Calculated properties

Ga2AlN2As (space group P3m1, No. 156), point defect Si_N (next to 4 Ga), 1 in 8 by GGA-PBEsol => length of lattice vector a 3.465 Å, cell parameter along the c axis 8.866 Å, ⟨dNN⟩ (dopant site, 4-fold coordination) 2.267 Å, relative change in volume per atom 5.785 %
rock-salt NaCl (110) surface, 18.1 Å film by PET-OMat-S (machine-learned potential) => surface energy 0.32 J m-2 [observed: NaCl (Fm-3m): surface energy = 0.3 J/m² (single crystal)]
MgZnO2 (space group P3m1), Al substituting for Zn (site 2 of 2), 1 in 8 by GGA-PBEsol => length of lattice vector a 3.258 Å, cell parameter along the c axis 10.31 Å, ⟨dNN⟩ (dopant site, 4-fold coordination) 1.808 Å, relative change in volume per atom 0.115 %
LiOsO3 (space group R-3c, No. 167) by SevenNet-0 (machine-learned potential) => ΔHf -1.34 eV per atom